Computed values

crystal  case  theory  carbon-13 contact hyperfine coupling [MHz]  b(¹³C) (where A∥ = a + 2b) [MHz]  N↑ − N↓ in the atom's Voronoi cell [electrons]
4H-SiC  Mg_Si-Si_C associate, 4H polytype, charge -1, spin 1/2, on the quasi-cubic site of C and the quasi-cubic site of Si, about C3v symmetry, nucleus: C with 4 Si at 1.92 to 1.95 Å and 1 Mg at 2.41 Å, 4.82 Å from the atom with the most spin  DD-PBE0 on HSE06 geometries  22.7  0.31  0.005